First-principles data

Q: What does r²SCAN give for Ba8Nb7O24 [P3m1]?
A: The shear modulus is 58 GPa.

Q: What does r²SCAN give for Ni8HgCdZn5Al2 [I4mm]?
A: The density is 9.04 g/cm³, the energy above competing phases is 37 meV/atom, the cohesive energy is 3.42 eV/atom and the states at Fermi level is 0.42 per eV per atom.

Q: What does HSE give for Li3Ga2N3 [P63mc]?
A: The net moment is 0.00 μB/atom.

Task: estimate the r²SCAN result for Co5Si(11-20) surface [P-3m1].
Answer: work function 4.88 eV

Task: estimate the r²SCAN result for Ti10SiSb5 [I422].
Answer: energy of formation -0.61 eV/atom

Q: What does r²SCAN give for MoFe4Sb4 [I4/m]?
A: The density is 7.64 g/cm³, the energy above competing phases is 92 meV/atom, the cohesive energy is 3.74 eV/atom and the states at Fermi level is 0.47 per eV per atom.

Task: estimate the r²SCAN result for 2H-copper scandium oxide.
Answer: bulk modulus 150 GPa

Q: What does r²SCAN give for lanthanum orthoarsenate [I41/amd]?
A: The bulk modulus is 117 GPa.

Q: What does r²SCAN give for Ba3ZnO4(100) surface [Pmm2]?
A: The surface energy is 0.57 J/m2.

Task: estimate the r2SCAN+rVV10 result for Cs2WO4 [Fmm2].
Answer: volume 22.6 Å³/atom

Q: What does r2SCAN+rVV10 give for BiSc5Te4 [Immm]?
A: The shear modulus is 35 GPa and the Young's modulus is 89 GPa.

Task: estimate the r²SCAN result for Sr3IrO6 [P21/c].
Answer: largest atomic moment 1.19 μB, magnetisation 0.00 T and lead of parallel spins over the best other order -28 meV per magnetic atom